DFT results

| Formula | Case | Theory | Remark | Result |
|---|---|---|---|---|
| In2O3 in the amorphous state | In atom (bonded to 5 O and 1 H; to 6 O without the defect; 2.20 Å from the defect) at an O vacancy holding one H (charge +1; as H on metal; the missing O was bonded to 4 In; nearest metals In at 2.0 Å, In at 2.1 Å, In at 2.2 Å, In at 2.9 Å and In at 3.5 Å) | HSE06 on r2SCAN geometries | such values missed their lab check, which had only other elements; a learned potential made the glass | nuclear quadrupole interaction constant C_Q(¹¹⁵In) -227 MHz |
| amorphous InGaO_x (In/Ga = 2/1) | In atom (bonded to 6 O; 2.69 Å from the defect) at two interstitial H from a split H2 (charge 0; as one H on metal and a hydroxyl; the metals nearest to either H are In at 1.7 Å, Ga at 2.5 Å, In at 2.7 Å, In at 2.8 Å and In at 3.0 Å) | DFT (r2SCAN) | such values missed their lab check, which had only other elements; a learned potential made the glass | nuclear quadrupole interaction constant C_Q(¹¹⁵In) 159 MHz; asymmetry parameter η of the electric field gradient tensor 0.58 |
| amorphous In-Zn oxide (In:Zn = 2:1) | In atom (bonded to 5 O; 2.66 Å from the defect) at interstitial H (charge +1; as a hydroxyl; nearest metals In at 2.6 Å, Zn at 2.6 Å, In at 2.7 Å, In at 2.7 Å and In at 3.0 Å) | LAK on r2SCAN geometries | such values missed their lab check, which had only other elements; a learned potential made the glass; includes a lasting rearrangement of the glass | nuclear quadrupole interaction constant C_Q(¹¹⁵In) 303 MHz |
| amorphous oxide with a metal composition of In:Ga:Zn = 10:1:1 | In atom (bonded to 5 O; 3.44 Å from the defect) at an O vacancy holding one H (charge +1; as H on metal; the missing O was bonded to 3 In and 1 Ga; nearest metals Ga at 1.8 Å, In at 2.2 Å, In at 2.5 Å, In at 2.8 Å and In at 3.6 Å) | DFT (r2SCAN) | such values missed their lab check, which had only other elements; a learned potential made the glass; the structure isn't a minimum in HSE06 | nuclear quadrupole interaction constant C_Q(¹¹⁵In) 171 MHz; asymmetry parameter η of the electric field gradient tensor 0.64 |
| amorphous In-Ga oxide (In:Ga = 1:1) | In atom (bonded to 6 O; 3.31 Å from the defect) at an O vacancy holding one H (charge +1; as H on metal; the missing O was bonded to 2 In and 1 Ga; nearest metals Ga at 1.7 Å, In at 2.2 Å, In at 2.3 Å, In at 3.6 Å and In at 3.7 Å) | LAK on r2SCAN geometries | such values missed their lab check, which had only other elements; a learned potential made the glass | nuclear quadrupole interaction constant C_Q(¹¹⁵In) 200 MHz |
| melt-quenched amorphous InGaZnO4 (quench rate 270 K/ps) | In atom (bonded to 5 O; 2.06 Å from the defect) at an O vacancy (charge +2; the missing O was bonded to 1 In and 2 Ga; nearest metals Ga at 2.0 Å, In at 2.1 Å, In at 2.8 Å, Ga at 3.0 Å and Ga at 3.1 Å) | DFT (r2SCAN) | such values missed their lab check, which had only other elements; a learned potential made the glass | nuclear quadrupole interaction constant C_Q(¹¹⁵In) 251 MHz; asymmetry parameter η of the electric field gradient tensor 0.11 |
| amorphous In-Ga-Zn oxide (In:Ga:Zn = 3:2:1) | In atom (with a share of the trapped electrons; neighbours O at 2.11, 2.11, 2.21, 2.45 and 2.50 Å; nearest metal Ga at 3.05 Å; 3.49 Å from the defect) at interstitial H (charge -1; as a hydroxyl; nearest metals Ga at 2.5 Å, In at 2.7 Å, In at 2.9 Å, In at 2.9 Å and In at 3.0 Å) | HSE06 on r2SCAN geometries | such values missed their lab check, which had only other elements; a learned potential made the glass; it may ionize in a larger cell; metals trap two of the electrons, and in HSE06 such forms are almost never as stable as charge +1; includes a lasting rearrangement of the glass | nuclear quadrupole interaction constant C_Q(¹¹⁵In) -221 MHz; asymmetry parameter η of the electric field gradient tensor 0.55 |
| amorphous InZnO_x (In/Zn = 5/1) | In atom (bonded to 5 O at 2.09 to 2.22 Å), defect-free quenched configuration #3 | LAK on r2SCAN geometries | such values missed their lab check, which had only other elements; a learned potential made the glass | nuclear quadrupole interaction constant C_Q(¹¹⁵In) 246 MHz |